Computed values

According to DFT-r2SCAN, an O atom (bonded to 1 Ga and 2 Zn; 3.11 Å from the defect) at an O vacancy holding one H (charge +1; as H on metal; the missing O was bonded to 1 In and 2 Zn; nearest metals Zn at 1.5 Å, Zn at 1.6 Å, In at 2.5 Å, Ga at 2.9 Å and Zn at 3.4 Å) in amorphous InGaZnO₄ with a low mass density of 5.53 g cm⁻³ (remark: not checked against measurements; a learned potential made the glass; without the cell's charged background, about 0.2 eV higher per unit of positive charge; with the core hole its sign may differ) has an initial-state O 1s binding-energy shift (relative to its element's mean in the defect-free film) of -0.64 eV and an initial-state O 1s binding-energy shift (relative to the same atom without the defect) of -0.13 eV.